| Compound | Symmetry | System | Method | Remark | Result |
|---|---|---|---|---|---|
| wz-GaN with a cation-site Sc concentration of 33.3% | - | single-domain (0001) epitaxial film, -2% biaxial strain, alloy modeled by one Ga₃₂Sc₁₆N₄₈ SQS | r2SCAN | the same calculation in r2SCAN+rVV10 missed its lab check | piezoelectric constant d33,f of a clamped film (along its normal) 3.55 pm/V |
| α-cristobalite SiO₂(101) with 4.9 Q3 silanols (single Si-OH) per nm² | - | reaction O-H* + BCl3 → O-BCl2* + HCl (first ligand exchange), periodic surface cell, 1.63 nm² | rev-vdW-DF2//r2SCAN+rVV10 | not checked against measurements; other bonds change too | reaction energy (from the separated reactants to the separated products) -0.58 eV; reaction energy (from the separated reactants to the adsorbed products, before desorption) -0.98 eV; desorption energy of the gaseous product 0.40 eV |
| amorphous InGaZnO4 | - | Zn atom (bonded to 4 O at 1.97 to 2.06 Å), defect-free, quenched sample 2 | LAK on r2SCAN geometries | such values missed their lab check; a learned potential made the glass | quadrupole coupling C_Q of ⁶⁷Zn -19.7 MHz |
| a-Ta₂O₅ with an OH site density of 4.7 sites/nm² | - | reaction O-H* + RuO4 → O-RuO3(OH)*, 1.27 nm² periodic slab, gas held at 10 Pa | transition-state theory on rev-vdW-DF2//r2SCAN+rVV10 | this method missed its lab check on sticking probabilities; a lower path may exist; one patch of a glass that a learned potential made; the product can fall back, so it assumes a further step that takes 1 s; the slab has a lower form | log10 of the net rate per site in s⁻¹, ignoring competing reactions (150 °C) -20.4; log10 of the net rate per site in s⁻¹, ignoring competing reactions (250 °C) -19.1; log10 of the net rate per site in s⁻¹, ignoring competing reactions (350 °C) -18.1; log10 of the net rate per site in s⁻¹, ignoring competing reactions (450 °C) -17.5 |
| ZrSi₂ (zirconium silicide) | Cmcm | H interstitial defect, alternative low-energy configuration, H coordinated to 1 Si and 2 Zr, 1.47 Å from the closest Si site of the defect-free lattice | r2SCAN | - | Bader charge of H -0.69 e; Bader volume of H 5.2 Å³ |
| amorphous In-Ga-Zn oxide (In:Ga:Zn = 2:1:1) | - | O atom (neighbours Zn at 1.82 Å (which has 3 O), In at 2.11 Å (6 O), In at 2.21 Å (5 O), In at 2.36 Å (5 O); 2.58 Å from the defect) at an O vacancy holding two H (charge 0; as two H on metals; the missing O was bonded to 3 In and 1 Zn; nearest metals In at 2.0 Å, In at 2.2 Å, In at 2.3 Å, Zn at 3.1 Å and Ga at 3.6 Å) | HSE06 on r2SCAN geometries | such values missed their lab check; a learned potential made the glass; the sign means little, as η is near 1 | quadrupole coupling C_Q of ¹⁷O 1.58 MHz; field-gradient asymmetry η 0.74 |
| phosphosilicate glass with one P to eight Si (modelled as Si32P4O74) | - | reaction P-O + H2O → P-OH + H-O of one molecule with one P-O bond, at one 1.54 Å bond picked as typical, with the attacked P bonded to 4 O, and the leaving O to 1 P and 1 Si at an angle of 157° to the bond, in the product | r2SCAN+rVV10 | the glass is a bond-switching model | Bader charge of the attacked P 3.77 e; Bader charge of the leaving O -1.50 e; Bader charge of the molecule's O -1.43 e; Bader charge of the transferred H 0.68 e |
| loss of neutral CF₃ from BH₂(CF₃)⁻ to form BH₂⁻ in the gas phase | - | - | ωB97M-V//ωB97X-D3(BJ) | not checked against measurements; a ground state's spin is unsure | dissociation energy at 0 K 5.17 eV |
| the gas-phase dissociation CH2CHO → HCO + CH2 | - | parent molecule: vinoxy radical | ωB97M-V//ωB97X-D3(BJ) | not checked against measurements | bond dissociation energy at 0 K 4.28 eV |
| monoclinic (P21/c) ZrO2 with In on 3.12% of the cation sites and Nb on 3.12% of the cation sites | - | stress-free, one quasi-random Zr30InNbO64 cell | LDA | not checked against measurements | shortest edge of the pseudocubic cell 5.080 Å; middle edge of the pseudocubic cell 5.178 Å; longest edge of the pseudocubic cell 5.237 Å |
| hydroxylated α-Al₂O₃(0001) surface with 15.3 bridging OH groups per nm² | - | Al atom (in CH4AlO; bonded to O and C, and to 2 O of the surface) of the adsorbed product of the step O-AlMe2* + H2O → O-AlMe(OH)* + CH4 (earlier: AlMe3 monomer binds at O-H and loses Me as CH4), at a coverage of 0.73/nm² | HSE06 ΔSCF on r2SCAN+rVV10 geometries | its lab check passed, but had no case like this; its calibration, in a metal, may not carry over; the product may have lower forms | core-level Al 2p3/2 binding energy (from the vacuum level of the adsorbate-free surface, calibrated to one measured line) 77.26 eV |
| monoclinic HfO2 | P21/c | interstitial Hf, net spin 0 μB at charge +2 and 1 μB at charge +1 | HISS | - | mass-weighted displacement ΔQ between the charge states (+2/+1) 2.47 amu^½ Å; largest displacement of an atom between the charge states (+2/+1) 0.13 Å |
| decomposition CH₃CH₂CH₃* → CH₃CH₂CH₂* + H* over Ni-terminated δ-Ni₂Si(100), indexed with b < a < c | - | - | optB88-vdW//rev-vdW-DF2 | not checked against measurements | reaction energy (each species adsorbed separately) 0.47 eV |
| a-In-Ga-Zn-O (In:Ga:Zn = 1:3:2) containing an F_i defect | - | fluoride site in the -1 state, F–cation distances 2.03 Å (Zn) and 2.03 Å (Ga), E_F at the CB edge, ref. ½F₂ | HSE06 | a learned potential made the glass; not checked against measurements; one site in one model | formation energy (charge -1) -3.43 eV |
| intermetallic Ni₃Ga | Pm-3m | (001) antiphase boundary, R = 1/2[110] | PBEsol on r2SCAN geometries | the same calculation in r2SCAN missed its lab check | fault energy -29.4 mJ/m² |
| nitrogen substituting for oxygen in amorphous indium gallium zinc oxide (In:Ga:Zn = 4:1:1) | - | E_F = E_CBM, chemical potentials from ½N₂ and ½O₂, O site with bonds of 1.98 Å to Ga, 2.05 Å to Zn, and 2.11 and 2.21 Å to In before substitution | HSE06 | a learned potential made the glass; not checked against measurements, and a related check on crystals missed; one site in one model; may include the glass's own relaxation | formation energy (charge -1) 3.99 eV |
| clean Si(100)-p(2×2) with buckled dimers | - | reaction Si2H6 → SiH3* + SiH3*, 1.18 nm² periodic slab, gas held at 10 Pa | transition-state theory on r2SCAN+rVV10 | this method missed its lab check on sticking probabilities; a lower path may exist; an approximate top, which may be no true saddle | log10 of the prefactor of the reaction from the adsorbed state in s⁻¹ (250 °C) 12.7; log10 of the rate constant of the reaction from the adsorbed state in s⁻¹ (250 °C) 6.7 |
| the gas-phase reaction Rh(MeCp)(C2H4)2 → Rh(C2H4)2 + MeCp | - | - | a collision-limit estimate on PBE0-D3(BJ) | not checked against measurements | log10 of an upper bound on the high-pressure rate constant in s⁻¹ (200 °C) -15.0; log10 of an upper bound on the high-pressure rate constant in s⁻¹ (300 °C) -8.8; log10 of an upper bound on the high-pressure rate constant in s⁻¹ (400 °C) -4.5 |
| isolated AlN(11-20) slab of 10 cation planes built from the P6_3mc wurtzite phase | - | 27 Å² surface cell, 1 HF added to each of the top and bottom faces | one-shot HSE06 on r2SCAN+rVV10 orbitals and geometries | not checked against measurements; sensitive to the arrangement of H; the k-mesh can miss a band edge | ionisation energy (mean of both faces) 7.46 eV; electron affinity (mean of both faces) 3.07 eV; calculated band gap (counting any surface states) 4.40 eV |
| the gas-phase dissociative electron attachment e⁻ + MoO2Cl(OEt) → MoO2Cl + OEt⁻ | - | - | CCSD(T)//ωB97X-D3(BJ) | not checked against measurements; some of this molecule's thresholds have a large triples correction | thermochemical threshold energy at 0 K 2.62 eV |
| extra copper atom in compacted amorphous SiO₂ | - | midgap Fermi level | r2SCAN | not checked against measurements; the glass is a bond-switching model | most stable charge state 1 e |
| gallium and niobium co-doped o-Hf₀.₅Zr₀.₅O₂ (Pbcn), dopant contents 12.5% Ga and 12.5% Nb of cation sites | - | cell and ions relaxed to zero stress, single Hf₁₂Zr₁₂Ga₄Nb₄O₆₄ SQS cell | r2SCAN+rVV10 | not checked against measurements | shortest edge of the pseudocubic cell 4.895 Å; middle edge of the pseudocubic cell 5.126 Å; longest edge of the pseudocubic cell 5.636 Å |
| amorphous In-Ga-Zn oxide (In:Ga:Zn = 3:1:1) | - | mean spectrum of 8 random O atoms, defect-free, quenched sample 2, 1 eV broadening, energy scale calibrated to ZnO's measured peak | LAK with a full core hole on r2SCAN geometries | such values missed their lab check; a learned potential made the glass | onset of the O K-edge absorption (where the cross-section reaches 0.25 Mb) 531.41 eV; centroid of the O K-edge absorption (over 528 to 548 eV) 538.30 eV; peak energy of the O K-edge absorption (1st of 2 peaks) 533.6 eV; peak energy of the O K-edge absorption (2nd of 2 peaks) 537.3 eV |
| surface reaction TiI₄* + AlI₂* ⟶ AlI₃* + TiI₃* on the Al-terminated Al₃Ti(110) slab | - | - | rev-vdW-DF2 | this method missed its lab check; close to its periodic image, so may depend on the cell's size; further bonds break past the saddle | activation barrier from the separately adsorbed reactants 0.22 eV |
| amorphous In-Ga-Zn oxide (In:Ga:Zn = 2:1:2) | - | Ga atom (neighbours O at 1.91, 1.93, 2.03 and 2.04 Å; H at 1.75 Å; nearest metal In at 2.95 Å; 1.58 Å from the defect) at an O vacancy holding one H (charge 0; as H on metal; the missing O was bonded to 2 In and 1 Ga; nearest metals Ga at 1.6 Å, In at 1.8 Å, In at 3.2 Å, Ga at 3.2 Å and Zn at 3.5 Å) | HSE06 on r2SCAN geometries | a learned potential made the glass; this form is never the stable one in HSE06 | net s spin on the atom (in its PAW sphere) -0.002 electrons; net p spin on the atom (in its PAW sphere) 0.010 electrons; net d spin on the atom (in its PAW sphere) 0.013 electrons |
| missing As atom near the interface of Al₂O₃ on In₀.₅Ga₀.₅As(001) terminated by cations | - | Al₂O₃ on the lower cation-terminated (001) side of In₀.₅Ga₀.₅As, interface 2, site 7.9 Å into the In₀.₅Ga₀.₅As with a coordination shell of 2 Ga and 2 In | HSE06 | one site in one model; one charge is only metastable; includes a wider rearrangement of the stack; this method missed its lab check | transition level above valence band of In0.5Ga0.5As (-1/-2) 1.12 eV; transition level below conduction band of In0.5Ga0.5As (-1/-2) -0.60 eV; transition level above valence band of amorphous Al2O3 (-1/-2) 3.01 eV; transition level below conduction band of amorphous Al2O3 (-1/-2) 2.43 eV |
| wurtzite AlN with Mg on 2.08% of the cation sites and O on 2.08% of the anion sites | - | stress-free, one quasi-random Al47MgN47O cell, uniform polarization reversal through the layered hexagonal structure | r2SCAN+rVV10 | - | spontaneous polarization (half the charge switched along c) 133.3 μC/cm²; mean travel of the anions relative to the cations 1.174 Å; effective charge of an anion over its travel -2.95 e |
| oxygen vacancy near the a-HfO₂/a-InGaZn₄O₇ interface | - | z = 0.6 Å into a-InGaZn₄O₇ (z = 0 at interface 1), bonding neighbors: 1 Ga, 1 Hf, 1 Zn | HISS | one site in one model; shallow levels aren't counted; a nearby site is lower; a lower state of another sort isn't counted; includes a wider rearrangement of the stack; a lower structure may be missing | stable charge across the gap of amorphous InGaZn4O7 2 e |
| reaction of Nb(CH₃)₃Cl₂ with HCl to form Nb(CH₃)₂Cl₃ and CH₄ in the gas phase | - | - | PW6B95-D3(BJ)//ωB97X-D3(BJ) | the same calculation in ωB97M-V missed its lab check on activation energies | activation enthalpy at 298 K (from separated reactants, singlet path) 33.8 kJ/mol |
| bare copper(111) | - | MoO2Cl2 adsorbed on a full inhibitor layer of acetylacetone (enol) (bound by Hacac → C5H7O2* + ½ H2; 2.7 per nm²), simulation cell cross-section 1.48 nm² | transition-state theory on optB88-vdW//r2SCAN+rVV10 | not checked against measurements; the adsorbed precursor is ionized, so this holds only at about one per cell; with estimated vibrations | Arrhenius activation energy of molecular desorption (400 °C) 0.58 eV; log10 of the rate constant of molecular desorption in s⁻¹ (250 °C) 10.9; log10 of the rate constant of molecular desorption in s⁻¹ (400 °C) 12.1; log10 of the rate constant of molecular desorption in s⁻¹ (550 °C) 12.9 |
| In-Ga-Zn oxide (amorphous, 2:2:1 metal atomic ratio) | - | O atom (bonded to 3 In and 1 Zn; 2.42 Å from the defect) at interstitial H (charge +1; as a hydroxyl; nearest metals Zn at 2.4 Å, Zn at 2.6 Å, In at 2.7 Å, In at 2.7 Å and In at 2.8 Å) | HSE06 on r2SCAN geometries | such values missed their lab check; a learned potential made the glass | quadrupole coupling C_Q of ¹⁷O 2.58 MHz |
| a-ZrSiO₄ | - | one He atom, transition state at the bottleneck of one cell, in a ring of 5 Zr, 4 Si and 9 O atoms, centered 2.05 Å from the nearest atom of the unperturbed glass, shortest contact He–O 2.22 Å | r2SCAN+rVV10 | a learned potential made the glass | harmonic wavenumber of the guest with the glass held still (highest mode) 580 cm-1; harmonic wavenumber of the guest with the glass held still (2nd highest mode) 320 cm-1 |